According to PBEsol on r2SCAN+rVV10 geometries, an unsupported (110) nanosheet comprising 8 cationic layers of m-HfO2 (P21/c) (with 1 H2O taken up on each face per 38 Å² cell) (remark: not checked against measurements; sensitive to the arrangement of H) has an abs. face-to-face vacuum-level offset of 0.00 eV.

According to RPBE//rev-vdW-DF2, loss of H from the side group of cyclo[C(C(CH3)2)CHCHC(CH3)CHCH]* to the surface, giving cyclo[C(C(CH2)(CH3))CHCHC(CH3)CHCH]* + H*, on Ru(0001) (remark: not checked against measurements) has a reaction energy E_rxn, non-interacting separate adsorbates of -0.31 eV.

At the LAK on r2SCAN geometries level, a Ga atom (bonded to 5 O; 1.92 Å from the defect) at an O vacancy (charge +2; the missing O was bonded to 3 Ga; nearest metals Ga at 1.9 Å, Ga at 2.1 Å, Ga at 2.3 Å, Ga at 3.0 Å and Ga at 3.1 Å) in amorphous Ga2O3 (remark: such values missed their lab check; a learned potential made the glass; includes a lasting rearrangement of the glass) shows a ⁷¹Ga quadrupole coupling C_Q (eQV_zz/h) of 17.8 MHz.

At the harmonic transition-state theory on r2SCAN+rVV10//rev-vdW-DF2 level, the H-elimination step cyclo[CH2CH2CH2CH2CH]* → cyclo[CH2CH2CH2CHCH]* + H* on a TiN(100) slab with N/Ti termination (remark: the same calculation in rev-vdW-DF2 missed its lab check on barriers) shows a log10 kf(200 °C) in s⁻¹ of 1.9, a log10 kf(300 °C) in s⁻¹ of 4.0, a log10 kf(400 °C) in s⁻¹ of 5.4 and a log10 of the reverse rate constant in s⁻¹ at 300 °C, per site at unit coverages of 8.1.

According to HSE06 on r2SCAN geometries, a Zn atom (bonded to 4 O; 2.94 Å from the defect) at an O vacancy (charge +2; the missing O was bonded to 1 In and 2 Zn; nearest metals In at 2.3 Å, Zn at 2.6 Å, Zn at 2.9 Å, Zn at 2.9 Å and Zn at 3.1 Å) in amorphous In-Ga-Zn-O (In:Ga:Zn = 1:3:6) (remark: such values missed their lab check; a learned potential made the glass) has a ⁶⁷Zn C_Q of -16.2 MHz.

At the transition-state theory with Eckart tunneling on PW6B95-D3(BJ)//ωB97X-D3(BJ) level, the gas-phase reaction WCl5 + Si(NH2)4 → W(NH2)Cl4 + SiCl(NH2)3 (second reactant: a molecular model of an amino group; surface modeled: silicon nitride) (remark: not checked against measurements; another of the model's groups binds in the highest saddle, which may lie too low; overstated, as the saddle lies below the reactants; strong spin-orbit coupling is left out) shows a log₁₀ of the rate coefficient in cm³ molecule⁻¹ s⁻¹ at 100 °C in the high-pressure limit of -12.8, a log₁₀ of the rate coefficient in cm³ molecule⁻¹ s⁻¹ at 200 °C in the high-pressure limit of -13.6, a log₁₀ of the rate coefficient in cm³ molecule⁻¹ s⁻¹ at 300 °C in the high-pressure limit of -14.1 and a log₁₀ of the rate coefficient in cm³ molecule⁻¹ s⁻¹ at 400 °C in the high-pressure limit of -14.5.

According to HSE06-D3//r2SCAN+rVV10, AlMe3 adsorbed on 4H-SiC(000-1), with one H on each top C atom (coverage 1.02 per nm², intact) (remark: not checked against measurements; counts from the monomer, though the vapour can be largely dimers) has an energy of adsorption, negative when adsorption is favorable of -0.59 eV.

According to HSE, a near-interface interstitial H atom in the pseudomorphic Al0.25Ga0.75N-on-GaN(0001) stack (5.2 Å into the Al0.25Ga0.75N from interface 2, the N face, (000-1), of GaN against Al0.25Ga0.75N, bonded to 1 Ga + 1 N at charge +1, bonded to 3 Ga at charge -1) (remark: one site in one model; this method missed its lab check) has a Fermi contact coupling of 1H at the atom carrying the most spin, charge state 0 of 1182.5 MHz.

According to B2GP-PLYP-D3(BJ)//ωB97X-D3(BJ), gaseous ZnEt2(SMe2) (name: (dimethyl sulfide)diethylzinc) (remark: not checked against measurements; more diffuse functions might bind the anion more; the ion is at best metastable; a dipole-bound anion wouldn't show in this basis) has an adiabatic EA with the anion optimized to a complex of weakly interacting fragments of -0.55 eV.

According to B2GP-PLYP-D3(BJ)//ωB97X-D3(BJ), the gas-phase dissociative electron attachment e⁻ + Ir(O)H2 → IrH2 + O⁻ (remark: not checked against measurements) has an Eth (thermochemical, 0 K) of 3.32 eV.

At the ωB97M-V/SMD//B3LYP-D4 level, the second transition state in the aqueous cleavage of the Sn-O bond of Sn(OH)3-OSi(OH)3 (a cluster model of a silicate of Sn) by HF2⁻ (3 further explicit waters, etchant at 1 mol/L, a path on which the metal first binds the new group; at this point: Sn-F forms) shows a Wiberg bond index of the Sn–O bond to the leaving group of 0.61, a central Sn atomic charge (IAO) of 2.01 e, an intrinsic atomic orbital (IAO) charge of the departing oxygen of -1.03 e and a Sn-F WBO (bond being formed) of 0.07.

At the ωB97X-D3(BJ) level, the entrance-channel complex of the gas-phase Mo(C6H6)(CO)2 + NH3 → MoH(C6H6)(NH2)(CO)2 oxidative addition (singlet) shows an entropy with respect to the infinitely separated reactants (298 K, 1 bar) of -138.8 J/(mol K) and a sum of Hirshfeld charges on the atoms of the first reactant of -0.22 e.

According to rev-vdW-DF2, the reaction Si2H6* + Cl* → SiH3SiH2* + HCl* on Si-terminated CoSi2(111) (remark: this method missed its lab check; an adsorbed state has a lower form, perhaps behind a barrier; a lower minimum lies just before the saddle; DFT didn't follow the whole path) has an activation energy Ea (reference: reactants adsorbed separately) of 0.81 eV.

At the transition-state theory on ωB97M-V//PBE0-D3(BJ) level, the gas-phase reaction GaMe2(NHEt) → GaMe2(NH2) + C2H4 (remark: not checked against measurements; a lower saddle may have been missed) shows a log10 k_uni (s⁻¹) in the high-pressure limit at 200 °C of -18.6, a log10 k_uni (s⁻¹) in the high-pressure limit at 300 °C of -13.0 and a log10 k_uni (s⁻¹) in the high-pressure limit at 400 °C of -9.0.

At the r2SCAN+rVV10 level, a zero-bias junction of w-GaN(0001) with O-terminated RuO2(101) on both sides (8 cation planes thick, rutile RuO2 strained to fit the film, single domain, at the interface that the polarization points away from) (remark: not checked against measurements; the electrode is strained by up to 5.2%; an electrode reconstructed; an interface reacted) shows an areal density of N-N bonds of 1.4 per nm², a shortest length of N-N bonds of 1.38 Å and a mean length of N-N bonds of 1.38 Å.

According to rev-vdW-DF2//r2SCAN+rVV10, the reaction O-[C3H9Si]* + Hf(OtBu)4 → O-Hf(OtBu)3* + [C3H9Si]OtBu (Hf(OtBu)4 = tetrakis(tert-butoxo)hafnium) at a full inhibitor layer of (dimethylamino)trimethylsilane (bound by SiMe3(NMe2) + H* → SiC3H9* + C2H7N; 2.8 per nm²), less one molecule per cell, on a-SiO2 (4.1 OH/nm²) (1.45 nm² cell) (remark: not checked against measurements; one patch of a glass that a learned potential made; the slab has a lower form) has a saddle-point energy relative to the isolated reactants of 2.37 eV, an activation barrier from the adsorbed state of 3.19 eV, an E(adsorbed products) − E(separated reactants) of 1.91 eV and a reaction energy from the separated reactants to the separated products of 0.15 eV.

At the HSE level, V_O in a-In-Ga-O (In:Ga = 3:1) (180-atom sample no. 1) (remark: a learned potential made the glass; not checked against measurements) shows a long-range migration enthalpy Em from the ground-state site, q = +2 of 1.29 eV.

At the PBEsol ΔSCF on r2SCAN+rVV10 geometries level, a surface Al atom (bonded to 3 O, and to C of the adsorbate; 0.6 Å above the adsorbate-free surface's top heavy atom) beside reacted ZnMe2 (split into CH3Zn (on O) and CH3 (on Al)) on pristine α-Al2O3(0001) (coverage 0.73 per nm²) (remark: its lab check passed, but had no case like this; its calibration, in a metal, may not carry over; other products may be lower) shows an Al 2p3/2 core-electron binding energy (CEBE) from the adsorbate-free substrate's vacuum level on a scale anchored to one measured line of 77.26 eV.

At the r2SCAN with a full core hole level, an O atom (neighbours In at 2.03 Å (which has 4 O), In at 2.15 Å (5 O), In at 2.36 Å (6 O); 1.37 Å from the defect) at an O vacancy (charge +2; the missing O was bonded to 3 In; nearest metals In at 2.1 Å, In at 2.3 Å, In at 2.5 Å, In at 2.9 Å and In at 3.4 Å) in amorphous In-Ga-Zn-O (In:Ga:Zn = 10:1:1) (1 eV broadening, energy scale calibrated to ZnO's measured peak) (remark: such values missed their lab check; a learned potential made the glass) shows an oxygen K-edge XAS onset (0.25 Mb cross-section threshold) of 530.66 eV, a centre of gravity of the oxygen K-edge X-ray absorption spectrum over 528–548 eV of 538.09 eV, an O K-edge XANES peak energy (peak 1 of 3) of 532.7 eV, a hν at the 2nd of 3 O K-edge absorption maxima of 536.3 eV and an O K-edge XAS peak energy E_peak (3rd of 3) of 546.5 eV.

According to ωB97M-V//ωB97X-D3(BJ), the gas-phase dissociation WO2Cl2⁻ → WOCl2⁻ + O (remark: not checked against measurements) has a fragmentation energy at 0 K of 7.14 eV.

According to rev-vdW-DF2, the band of the O-H stretch of weakly hydrogen-bonded OH bonded to Ge (2 modes per cell) at the reacting site after the step O-H* + SiMe3(NMe2) → O-SiMe3* + HNMe2 on (2×1)-reconstructed Ge(100) surface with each dimer capped by one OH and one H and all OH on the same side of the row (1.3 nm² cell) (remark: the product may have lower forms) has an average interatomic distance in the bonds that stretch of 0.983 Å.

At the r²SCAN level, an O atom (bonded to 2 In and 2 Ga; 3.98 Å from the defect) at interstitial H (charge -1; as H on metal; nearest metals Ga at 1.8 Å, In at 2.0 Å, Ga at 2.9 Å, In at 2.9 Å and In at 3.0 Å) in amorphous InGaZnO4 (a-InGaZnO4) (remark: such values missed their lab check; a learned potential made the glass; usually not the lowest form at this charge; the sign means little, as η is near 1) shows a ¹⁷O quadrupolar coupling constant C_Q of 2.65 MHz and a quadrupolar asymmetry of 0.94.

At the DD-RSH-CAM level, the point defect B_Y in cubic O3Y2 in #206 (on the 8a site with 6 O neighbours at a mean 2.28 Å) (remark: the host's gap may be too wide) shows a (0/+) CTL above the VBM of 2.39 eV and a (0/+) CTL below the CBM of 4.69 eV.

According to scalar-relativistic Hartree-Fock, a neutral Se atom interacting with a neutral Pt atom in vacuum (lowest electronic state found, relative to the separate atoms) (remark: not checked against measurements) has an interaction energy at a separation of 0.8 Å of 557.0 eV, an interaction energy at a separation of 0.9 Å of 344.8 eV and an interaction energy at a separation of 1 Å of 215.7 eV.

At the HSE06 (partly with r2SCAN force constants) + T-matrix and Boltzmann transport level, the point defect Ru_B in BN in #216 (charge +1, no free-carrier scattering, 1e20 defects/cm³) (remark: the same calculation in r2SCAN missed its lab check on dopants that give free carriers; the defect's scattering is probably a little low; from a small supercell, whose images affect the defect strongly) shows a lattice thermal conductivity (T = 300 K, boundary mean free path Λb = 20 nm) of 59.1 W/m-K, a lattice thermal conductivity (T = 300 K, boundary mean free path Λb = 100 nm) of 150 W/m-K and a lattice thermal conductivity (T = 300 K, boundary mean free path Λb = 1000 nm) of 261 W/m-K.

According to r²SCAN, an In atom (bonded to 5 O; 3.83 Å from the defect) at an O vacancy (charge +2; the missing O was bonded to 3 In and 1 Zn; nearest metals In at 2.4 Å, In at 2.5 Å, In at 2.6 Å, Zn at 2.8 Å and In at 3.5 Å) in amorphous In-Ga-Zn oxide (In:Ga:Zn = 3:1:2) (remark: not checked against measurements; a learned potential made the glass; without the cell's charged background, about 0.2 eV higher per unit of positive charge; with the core hole its sign may differ) has an initial-state contribution to the In 1s binding energy shift from the average over In atoms in the defect-free film of -0.07 eV and an initial-state indium 1s core-electron binding energy minus that of the same atom without the defect of 0.03 eV.

At the PBE0-D3(BJ)/SMD//B3LYP-D4 level, the aqueous cleavage of the Si-O bond of Si(OH)3-OAs(OH)2 (a cluster model of arsenic-doped oxide) by HF with H3O⁺ (3 further explicit waters, etchant at 1 mol/L, its parts already together, associative path) (remark: this method missed its lab check; in ωB97M-V/SMD it lies below a neighboring minimum, so is no barrier from that side) shows a TS3 free energy referenced to the free reactants (H transfer, 25 °C) of 30.3 kJ mol⁻¹.

At the rev-vdW-DF2 level, surface-bound CH3O on silicon-terminated NiSi2(111) shows a Bader charge on the adsorbate (net) of -0.80 e, a work-function difference between the surface with and without the adsorbate, one adsorbate per 1.15 nm² of -0.18 eV and a highest adsorbate normal-mode frequency (harmonic approximation) of 3023 1/cm.

At the rev-vdW-DF2 level, a parallel bilayer of SnS2 on ZrS2 in AbC BcA stacking (sites lettered from the bottom, anions in capitals, strained to a common lattice) (remark: not checked against measurements; sensitive to the choice of valence shells) shows a relative energy with respect to AbC AbC stacking of 19.16 meV per unit cell and an interlayer spacing d (between the facing atomic planes) of 3.027 Å.

According to PBEsol on HSE06 geometries, interstitial Ge in diamond cubic Si in Fd-3m (charge +1, spin 1/2, about C3v symmetry, nucleus: Si with 4 Si at 2.35 to 2.38 Å, 5.09 Å from the atom with the most spin) (remark: this charge is never the stable one; probably depends on the cell's size) has a net unpaired spin inside the atomic Voronoi polyhedron of 0.023 electrons.

According to LC-ωPBE-D3(BJ)/SMD//B3LYP-D4, the aqueous oxidation of the Ge-Ge bond of GeH(GeH3)(SiH3)-GeH3 (a cluster model of SiGe) by peracetic acid (3 further explicit waters, etchant at 1 mol/L, one-step oxidation) (remark: this method missed its lab check) has a Gibbs energy change ΔG for forming the prereaction complex from the separated reactants at 25 °C of 18.4 kJ mol⁻¹, a Gibbs energy of the transition state relative to the separated reactants (2 Ge-O bonds form, Ge-Ge breaks and O-O breaks, 25 °C) of 182.2 kJ/mol and a Gibbs free energy change from the separated reactants to the product complex at 25 °C of -321.5 kJ mol⁻¹.

According to ωB97M-V//ωB97X-D3(BJ), the gas-phase dissociation AlCl(OtBu)⁻ → AlCl + OtBu⁻ (remark: not checked against measurements) has a fragmentation energy at 0 K of 2.97 eV.